First-principles data

compound; space group; case; theory; remark; result
monoclinic hafnium oxide; P2₁/c; (F_O–Y_Hf) defect complex, charge +1, spin 1/2, on the O site with 3 Hf at a mean 2.08 Å, about C1 symmetry, nucleus: F with 2 Hf at 2.11 to 2.26 Å and 1 Y at 2.23 Å, part of the defect, 2.82 Å from the atom with the most spin; HSE06 hybrid DFT; in a test radical the isotropic part was over 25% off the all-electron value; "principal ¹⁹F hyperfine value (smallest in size) -3.69 MHz; principal ¹⁹F hyperfine value (middle in size) -4.01 MHz; principal ¹⁹F hyperfine value (largest in size) 10.1 MHz; core-polarization part of the isotropic ¹⁹F hyperfine coupling -1.70 MHz"
monolayer of MoS2; -; one impact of a neutral 75 eV Ar atom, incident along the normal, aimed at a point 0.1 Å from the highest atom, which is S, on a line that passes 0.10 Å from S at the top and 1.73 Å from Mo 1.6 Å below the top, slab at 0 K, at the moment of the greatest force on the projectile; r²SCAN molecular dynamics; one trajectory, not a mean; "force on the projectile 127.6 eV/Å; distance from the projectile to the nearest S atom 1.23 Å; depth of the projectile (below the host's highest atom, negative above it) -1.02 Å; kinetic energy of the projectile 25.07 eV"